Simulation summary

Q: What does GGA-PBEsol give for BeLiO4V in I-4?
A: The electron band mass is 3.61 m_e.

Q: What does SCAN give for HfSn3S3Se5 in P3m1?
A: The electron band mass is 0.47 m_e.

Task: estimate the LAK result for BiNa3Nb2O9 in P-3m1.
Answer: electron band mass 0.34 m_e

Q: What does GGA-PBEsol give for Li2MgSe4Si in I-4 (remark: doubtful)?
A: The electron band mass is 0.66 m_e.

Task: estimate the r²SCAN result for As2Ga3In2P3 in R3m.
Answer: electron band mass 0.07 m_e

Q: What does rev-vdW-DF2 give for I2PtTe in P21/m?
A: The electron band mass is 0.38 m_e.

Task: estimate the HISS+SOC result for Ge3O8Pb in R-3.
Answer: electron band mass 0.26 m_e

Q: What does r²SCAN give for H2O2ScY in P-4m2?
A: The electron band mass is 0.91 m_e.